1. Hf₃ZrSb₂ (C2/m): HSE electronic density of states near the Fermi level (within about 0.4 eV) 0.479 states/eV per atom, energy of mixing ΔE_mix (reference states: Zr₂Sb and Hf₂Sb, both in space group I4/mmm) 7.049 meV/atom
2. Hg₃PtSn₈ (Pm3̄m), on the lattice of Zn3PtSn8: HSE (remark: doubtful) electronic density of states near the Fermi level (within about 0.4 eV) 0.450 states/eV per atom
3. Gd₃YIr₆Ga₂ (R3m): HSE electronic density of states near the Fermi level (within about 0.4 eV) 0.412 states/eV per atom, spin polarization near the Fermi level 6.06 %, largest atomic spin magnetic moment 7.114 Bohr magnetons, energy of mixing ΔE_mix (reference states: Y₂Ir₃Ga and Gd₂Ir₃Ga, both in space group R3̄m) 0.688 meV/atom
4. ZrMnCo₃Cu (R3m): DFT-LDA electronic density of states near the Fermi level (within about 0.4 eV) 1.214 states/eV per atom, spin polarization near the Fermi level -11.56 %, largest atomic spin magnetic moment 2.138 Bohr magnetons
5. LaYSbSe (P2/m): HSE electronic density of states near the Fermi level (within about 0.4 eV) 0.360 states/eV per atom, polycrystalline shear modulus in the Voigt-Reuss-Hill approximation 38.12 GPa, Hill Young's modulus EH 96.05 GPa, highest Γ-point phonon frequency of the simulation cell 182.7 cm-1, energy of mixing ΔE_mix (reference states: La₂SbSe and Y₂SbSe, both in space group R3̄m) 36.35 meV/atom, νH 0.260
6. MgHfIr₂ (Immm): r²SCAN electronic density of states near the Fermi level (within about 0.4 eV) 0.168 states/eV per atom
7. SrSnAs (P2₁/m): r²SCAN electronic density of states near the Fermi level (within about 0.4 eV) 0.390 states/eV per atom
8. La₆SbAs₃Se₂ (C2): r2SCAN+SOC electronic density of states near the Fermi level (within about 0.4 eV) 0.352 states/eV per atom
9. CaF2-type cobalt disilicide: optB88-vdW (remark: doubtful) electronic density of states near the Fermi level (within about 0.4 eV) 0.325 states/eV per atom
10. AuSn₂Bi (C2/m): GGA-PBEsol electronic density of states near the Fermi level (within about 0.4 eV) 0.515 states/eV per atom, highest Γ-point phonon frequency of the simulation cell 127.4 cm-1
11. CaPtIn₂ (Cmcm): BLYP electronic density of states near the Fermi level (within about 0.4 eV) 0.415 states/eV per atom
12. Y₂InGaSe (Cm): GGA-PBEsol electronic density of states near the Fermi level (within about 0.4 eV) 0.246 states/eV per atom, highest Γ-point phonon frequency of the simulation cell 240.7 cm-1
13. antiperovskite Cr₃PtN: GGA-PBEsol electronic density of states near the Fermi level (within about 0.4 eV) 1.246 states/eV per atom, highest Γ-point phonon frequency of the simulation cell 682.2 cm-1
14. Ba₃FeBi₂O₉ (P3̄m1), at 3 GPa: GGA-PBEsol electronic density of states near the Fermi level (within about 0.4 eV) 0.223 states/eV per atom, spin polarization near the Fermi level -49.69 %, largest atomic spin magnetic moment 2.639 Bohr magnetons
15. W₃S₈O (Cmmm): HSE12s+SOC electronic density of states near the Fermi level (within about 0.4 eV) 0.368 states/eV per atom
16. HfZrTaCu (I4/mmm): r²SCAN electronic density of states near the Fermi level (within about 0.4 eV) 0.869 states/eV per atom, highest Γ-point phonon frequency of the simulation cell 188.8 cm-1
17. TiW₃S₆Te₂ (P3m1): rVV10 electronic density of states near the Fermi level (within about 0.4 eV) 0.194 states/eV per atom, polycrystalline shear modulus in the Voigt-Reuss-Hill approximation 29.59 GPa, Hill Young's modulus EH 74.56 GPa, second-order elastic constant C11 177.2 GPa, second-order elastic constant C12 43.42 GPa, second-order elastic constant C13 13.09 GPa
18. Ni₆Ga₄AlIn (I4/mmm): rMS-RPBEl electronic density of states near the Fermi level (within about 0.4 eV) 0.432 states/eV per atom
19. RhPt₂Zn (C2/m): HSE electronic density of states near the Fermi level (within about 0.4 eV) 0.530 states/eV per atom
20. CaIr2Ge2 (Fmmm): BLYP electronic density of states near the Fermi level (within about 0.4 eV) 0.324 states/eV per atom
21. LiCuHgPbTe₄ (I4̄): r2SCAN+SOC electronic density of states near the Fermi level (within about 0.4 eV) 0.240 states/eV per atom, energy of mixing ΔE_mix (reference states: Cu₂HgPbTe₄ and Li₂HgPbTe₄, both in space group I4̄2m) -2.186 meV/atom
22. Fe₆Co₂NiSi₃ (Imm2): GGA-PBEsol electronic density of states near the Fermi level (within about 0.4 eV) 0.659 states/eV per atom, spin polarization near the Fermi level -16.84 %, polycrystalline shear modulus in the Voigt-Reuss-Hill approximation 97.55 GPa, Hill Young's modulus EH 256.6 GPa, highest Γ-point phonon frequency of the simulation cell 353.3 cm-1, largest atomic spin magnetic moment 2.608 Bohr magnetons
23. BaAu (P6₃/mmc): r2SCAN+SOC electronic density of states near the Fermi level (within about 0.4 eV) 0.710 states/eV per atom
24. Hf₄SnPbAs₆ (I4̄2m), +1.6% biaxial strain in the (100) plane: OFR2 (remark: doubtful) electronic density of states near the Fermi level (within about 0.4 eV) 0.406 states/eV per atom